| crystal | symmetry | system | method | remark | result |
|---|---|---|---|---|---|
| orthorhombic Zn₅Ba | Cmcm | r2SCAN structure, axes c < b < a | LAK + Boltzmann transport with a constant mean free path | not checked against measurements | transverse orbital magnetoresistance Δρ/ρ at Bλ = 100 T nm (averaged over three axes) 3.7 %; transverse orbital magnetoresistance Δρ/ρ at Bλ = 1000 T nm (averaged over three axes) 74 %; longitudinal orbital magnetoresistance Δρ/ρ at Bℓ = 100 T nm, averaged over three axes 1.3 %; longitudinal orbital magnetoresistance Δρ/ρ at Bℓ = 1000 T nm, averaged over three axes 22 % |
| regular network Al-O bond near the interface of a-In₃GaZn₂O₈ with an a-Al₂O₃ overlayer | - | 0.0 Å into the amorphous Al2O3 from interface 1, total charge 0, reaction: among the atoms of Al-O + H2, a step that breaks In-O, In-O, Zn-O, O-Al, O-Al, Al-O and H-H and forms Ga-H, Ga-O, In-H, Zn-O, Zn-O, O-Al, O-H and Al-O | r2SCAN | one path at one site in one model; may include a change elsewhere in the stack; not checked against measurements | initial-state energy relative to the isolated neutral site and gas-phase H₂ 0.65 eV; relative energy of the final state (zero: separated neutral site and H₂ gas molecule) 1.03 eV |
| pristine Mo(110) | - | reaction Mo(NtBu)2(NMe2)2 → C12H29MoN4* + H* (by C-H scission; Mo(NtBu)2(NMe2)2 = bis(tert-butylimido)bis(dimethylamido)molybdenum), 1.54 nm² cell, gas at 10 Pa | transition-state theory on r2SCAN+rVV10 | this method missed its lab check on sticking probabilities; a lower path may exist; with estimated vibrations | log10 of the net turnover frequency in s⁻¹ at 150 °C, neglecting competing reactions 4.0; log10 of the net turnover frequency in s⁻¹ at 250 °C, neglecting competing reactions 4.1; log10 of the net turnover frequency in s⁻¹ at 350 °C, neglecting competing reactions 4.1; log10 of the net turnover frequency in s⁻¹ at 450 °C, neglecting competing reactions 4.0 |
| amorphous Al₂O₃ surface at a coverage of 7.2 OH per nm² | - | Al atom (bonded to 3 Cl, and to O of the surface) of intact adsorbed AlCl3, coverage 0.90 per nm² | PBEsol ΔSCF on r2SCAN+rVV10 geometries | its lab check passed, but had no case like this; one small patch, and a learned potential made the glass; the surface is metastable, as it has a lower form; its calibration, in a metal, may not carry over; a bond of the surface opens | Al 2p3/2 core ionization energy (relative to the vacuum level of the surface with no adsorbate, calibrated using one experimental peak) 79.75 eV |
| an O vacancy holding one H in amorphous Ga2O3 | - | charge -1, with H bonded to Ga at 1.57 Å, and 2.38 Å from the nearest O | r2SCAN | a learned potential made the glass; this method's wavenumbers just missed their lab check | highest harmonic vibrational frequency of H 1913 cm-1; Bader charge of the hydrogen atom -0.46 e |
| OH-terminated amorphous SiO₂ (4.1 OH/nm²) | - | reaction O-H* + O-SiH2(NHtBu)* → (O)2SiH2* + tBuNH2 (later ligand exchange; following O-H* + SiH2(NHtBu)2 → O-SiH2(NHtBu)* + tBuNH2; the grafted Si is bonded to one O of the surface), 1.45 nm² cell | rev-vdW-DF2//r2SCAN+rVV10 | r2SCAN+rVV10 missed its lab check on barriers; may be largely strain; one patch of a glass that a learned potential made | Ea (relative to the path's starting point) 0.41 eV; Ea,rev (from adsorbed products) 0.34 eV; effective energy barrier including the desorption step (largest climb from any state to any later state) 0.69 eV |
| OH-terminated a-WO₃ (4.1 OH/nm²) as a model for tungsten native oxide | - | reaction HfCp(NMe2)3 → Hf(C5H5)(NMe2)2* + NMe2* (HfCp(NMe2)3 = (cyclopentadienyl)tris(dimethylamido)hafnium), 1.46 nm² cell, gas at 10 Pa | transition-state theory on HSE06-D3(BJ)//r2SCAN+rVV10 | r2SCAN+rVV10 missed its lab check on sticking probabilities; one patch of a glass that a learned potential made; the product can fall back, so it assumes a further step that takes 1 s; with estimated vibrations | log10 of the net turnover frequency in s⁻¹ at 150 °C, neglecting competing reactions 1.9; log10 of the net turnover frequency in s⁻¹ at 250 °C, neglecting competing reactions -1.8; log10 of the net turnover frequency in s⁻¹ at 350 °C, neglecting competing reactions -4.3; log10 of the net turnover frequency in s⁻¹ at 450 °C, neglecting competing reactions -6.2 |
| gaseous Ni(dmamp) | - | name: (1-dimethylamino-2-methyl-2-propoxo)nickel | ωB97M-V without VV10//ωB97X-D3(BJ) | not checked against measurements | mean electronic polarisability at zero frequency 17.1 Å3 |
| an isolated pair of neutral Sc and Sr atoms | - | lowest electronic state found, relative to the separate atoms | scalar-relativistic r2SCAN | not checked against measurements | energy relative to the separated atoms at R = 2 Å 2.989 eV; energy relative to the separated atoms at R = 2.2 Å 1.426 eV; energy relative to the separated atoms at R = 2.4 Å 0.630 eV; energy relative to the separated atoms at R = 2.6 Å 0.102 eV; energy relative to the separated atoms at R = 2.8 Å -0.310 eV; energy relative to the separated atoms at R = 3 Å -0.508 eV |
| otherwise H-passivated Ge(001) 2×1 strained −3.0% in plane | - | reaction Cl* + H* → HCl(g) (recombinative desorption; both atoms leave one Ge atom) with both atoms from the first of two neighbouring top atoms that aren't dimerised (GeH-Cl and GeH-H), 2.41 nm² cell | RPBE//r2SCAN+rVV10 | r2SCAN+rVV10 missed its lab check on barriers | activation energy 1.55 eV; Ea,rev (from adsorbed products) 0.77 eV |
| reaction (CF₃)₂C=CH₂(g) + e⁻ → (CF₃)₂CCH(g) + H⁺(g) + 2e⁻ | - | parent molecule: hexafluoroisobutene | CCSD(T)//ωB97X-D3(BJ) | - | thermodynamic energy threshold E_thr at 0 K 18.46 eV |
| BN | F-43m | Co on B's site, charge -1, 3 unpaired electrons, no free-carrier scattering, 1e20 defects/cm³ | PBEsol (partly with r2SCAN force constants) + T-matrix and Boltzmann transport | the same calculation in r2SCAN missed its lab check on dopants that give free carriers; the defect's scattering is probably a little low; leaves out scattering by the defect's spin or reorientation | defect contribution to the mean phonon scattering rate at 3 THz 0.62 ns⁻¹; defect contribution to the mean phonon scattering rate at 4 THz 3.0 ns⁻¹; defect contribution to the mean phonon scattering rate at 6 THz 120 ns⁻¹; defect contribution to the mean phonon scattering rate at 8 THz 260 ns⁻¹; defect contribution to the mean phonon scattering rate at 12 THz 70 ns⁻¹; defect contribution to the mean phonon scattering rate at 16 THz 110 ns⁻¹ |
| H interstitial near the Si(001) interface with SiO₂ | - | 7.1 Å into the Si from interface 1, bonded to 2 Si at charge +1, bonded to 1 Si at charge -1, Fermi level at the VBM of Si, against H2 molecules | r2SCAN | one site in one model; not checked against measurements | E_f (q = +1) 1.05 eV; E_f (q = 0) 1.67 eV |
| monoclinic HfO2 | P21/c | Ta on Hf's site, in its lowest form at each charge | DD-r2SCAN | the supercell may bias an open shell's anisotropy; not checked against measurements | lowest eigenvalue of the elastic dipole tensor in charge state -1, with the Fermi level at the VBM (positive for lattice expansion) -0.8 eV; intermediate principal double-force moment of the defect (elastic dipole, positive = expansive), charge -1, Fermi level at the top of the valence band 0.8 eV; most positive principal value of the elastic dipole tensor for charge state -1, Fermi level pinned at the VBM (positive for an expansive defect) 6.7 eV |
| amorphous In-Ga-Zn oxide (In:Ga:Zn = 1:2:1) | - | O atom (neighbours Zn at 1.96 Å (which has 4 O), In at 2.10 Å (5 O), Ga at 2.14 Å (5 O), In at 2.16 Å (6 O)), defect-free, quenched sample 2 | LAK ΔSCF on r2SCAN geometries | not checked against measurements; a learned potential made the glass | XPS chemical shift ΔEb of the O 1s level relative to its mean in the defect-free film -0.11 eV |
| cubic Al | Fm3̄m | in shear on (001) along [110], other stresses relaxed | PBEsol | not checked against measurements; in r2SCAN an instability sets in before the peak | engineering shear strain at peak shear stress 21 % |
| gas-phase ligand exchange Al(CH3CH(CH3)O)(CH3)2 + AlH3 → AlH(CH3)2 + AlH2(CH3CH(CH3)O) | - | - | ωB97X-D3(BJ) | - | R_Al–O (reacting bond in reactant 1) 1.70 Å; Mayer bond order of the reacting Al-O bond in the first reactant 1.14; net charge on the Al atom in reactant 1 by Hirshfeld partitioning 0.61 e; second reactant's reacting Al–H bond length 1.59 Å; Mayer bond order of the reacting Al-H bond in the second reactant 0.95; Al Hirshfeld charge (reactant 2) 0.49 e |
| indium zinc oxide (amorphous, 1 In per 1 Zn) | - | O atom (bonded to 2 In and 2 Zn; 3.41 Å from the defect) at an O vacancy (charge +2; the missing O was bonded to 1 In and 3 Zn; nearest metals Zn at 2.0 Å, Zn at 2.2 Å, Zn at 2.5 Å, In at 2.6 Å and Zn at 3.4 Å) | LAK on r2SCAN geometries | such values missed their lab check; a learned potential made the glass | electric quadrupole coupling constant C_Q of the O-17 nucleus 2.28 MHz |
| gallium zinc oxide (amorphous, 1 Ga per 5 Zn) | - | metal with the most spin at an O vacancy (charge +1) | LAK on r2SCAN geometries | not checked against measurements; a learned potential made the glass; the isotropic part lacks core polarization; such forms are almost never the stable ones; some sites may ionize in a larger cell | isotropic ⁶⁷Zn hyperfine coupling (mean over 14 sites where that is Zn) 287 MHz; isotropic ⁶⁷Zn hyperfine coupling (lowest of 14 sites where that is Zn) 130 MHz; isotropic ⁶⁷Zn hyperfine coupling (highest of 14 sites where that is Zn) 556 MHz; scatter (1σ) of the isotropic ⁶⁷Zn hyperfine coupling (over 14 sites where that is Zn) 116 MHz |
| gas-phase reaction SbH2(OMe) → SbH3 + HCHO | - | - | ωB97M(2)//PBE0-D3(BJ) | not checked against measurements | HTS − H_reactants at 298 K, single step 244.7 kJ/mol |
| reaction Ir(MeCp)(cod)* → Ir(cyclo[C(CH2)CHCHCHCH])(cod)* + H* on Ir(111) precovered with 0.6 (MeCp) per nm² | - | 1.61 nm² cell, cod: 1,5-cyclooctadiene | RPBE//rev-vdW-DF2 | the reactant is unbound in this method, so this means little | activation energy from the adsorbed reactant 0.83 eV |
| Sb-substituted R3m InGaZnO₄ (In-site fraction 6.25%, dopant density 7.7×10²⁰ cm⁻³) | - | crystal with Ga and Zn in separate layers, periodic array of neutral dopants, at the undoped r2SCAN lattice, no spin-orbit coupling | LAK on r2SCAN geometries | not checked against measurements; one dopant per cell can't show mixed charge states | no. of free carriers per dopant (host conduction or valence band) 0.00 |
| wurtzite AlN with Zn on 16.7% of the cation sites and Ti on 16.7% of the cation sites | - | (0001) film at -3% biaxial strain, one quasi-random Al32Zn8Ti8N48 cell | HSE06 on r2SCAN+rVV10 geometries | this method missed its lab check | calculated band gap (counting any defect levels) 2.27 eV |
| bare Ru(0001) | - | reaction [C2H3O2]* + Hf(OtBu)4 → OtBu* + [C2H3O2]Hf(OtBu)3* (Hf(OtBu)4 = tetrakis(tert-butoxo)hafnium) at a full inhibitor layer of acetic acid (bound by AcOH → C2H3O2* + ½ H2; 7.6 per nm²), 1.57 nm² cell, gas at 10 Pa | transition-state theory on r2SCAN+rVV10 | not checked against measurements; a surface atom is drawn up, over an unknown barrier; from a constrained structure, not a true saddle; with estimated vibrations | log10 of the pre-exponential factor for the reaction from the adsorbed state in s⁻¹ at 250 °C 11.8; common logarithm of the forward reaction rate coefficient (per second, from the adsorbed state) at 250 °C -53.8 |
| fcc Rh(111) / Si-terminated fluorite NiSi2(111) junction | - | listed from the bottom up, matched at 13:7 surface cells, strained by up to 2%, each crystal's close-packed rows turned from the last one's by 5° | r2SCAN | this method missed its lab check; an idealized interface; it has moments that may be an artifact | Wad (NiSi₂ on Rh) 3.79 J m⁻² |
| amorphous In-Ga-Zn oxide (In:Ga:Zn = 2:3:1) | - | In atom (bonded to 5 O; 3.92 Å from the defect) at an O vacancy holding two H (charge 0; as two H on metals; the missing O was bonded to 2 In, 1 Ga and 1 Zn; nearest metals In at 1.8 Å, Ga at 2.1 Å, Zn at 2.4 Å, In at 2.4 Å and In at 3.4 Å) | r2SCAN | such values missed their lab check, which had only other elements; a learned potential made the glass; the sign means little, as η is near 1 | C_Q(¹¹⁵In) -132 MHz; EFG asymmetry parameter η 0.98 |
| tetragonal TaAs | I4₁md | freestanding 0.45-nm-thick (112)-oriented thin film, 4 atomic layers, unlike faces with the top one Ta-terminated | RPBE on rescaled r2SCAN geometries | - | Fermi-level density of states D(EF) after broadening (EF lying in the energy gap) 0.0537 states/(eV atom) |
| isolated slab of 6 cation layers cleaved from bulk Fm-3m fluorite CeO₂ parallel to (100) | - | with 2 H2O taken up on each face per 29 Å² cell | r2SCAN+rVV10 | not checked against measurements | in-plane surface stress τ in the direction of the 5.43 Å cell vector (positive in tension) -0.62 N/m; surface stress component perpendicular to the 5.43 Å axis (positive in tension) -0.62 N/m; surface shear stress magnitude along the 5.43 Å cell vector 0.00 N/m |
| dipolar dissociation (DD) channel e + CoHCl₂ → Cl⁻ + [CoHCl]⁺ + e (gas phase, rearranged cation) | - | - | r2SCAN-D4//ωB97X-D3(BJ) | not checked against measurements | thermodynamic energy threshold E_thr at 0 K 8.51 eV |
| wurtzite AlN | P63mc | N on Al's site, charge -2, spin 1, about Cs symmetry, nucleus: N with 3 Al at 1.79 to 1.80 Å, 2.76 Å from the atom with the most spin, mean of 2 alike | HSE06 | - | smallest-magnitude principal value of the ¹⁴N hyperfine tensor 4.44 MHz; nitrogen-14 hyperfine interaction tensor eigenvalue with the middle absolute value 4.47 MHz; ¹⁴N HFC tensor principal value of greatest magnitude 8.90 MHz; core polarisation term of the ¹⁴N isotropic HFCC -1.26 MHz |
| reaction Ru(C6H6)(chd)* → Ru(cyclo[CH2CHCHCHCHCH])(C6H6)* + H* on Ru/Si-terminated CsCl-type RuSi(110) | - | chd: 1,3-cyclohexadiene | optB88-vdW//rev-vdW-DF2 | this method puts whole depositions too far uphill | energy of reaction with all species adsorbed separately -0.46 eV |
| Cu self-diffusion along the Σ11 (113)[1-10] symmetric tilt grain boundary in fcc Cu | - | - | r2SCAN | this method missed its lab check | V_Cu migration barrier along [11̄0] 0.27 eV; V_Cu migration barrier along [332̄] 0.74 eV; Em of the Cu self-interstitial along [11̄0] 0.55 eV; Em of the Cu self-interstitial along [332̄] 0.55 eV |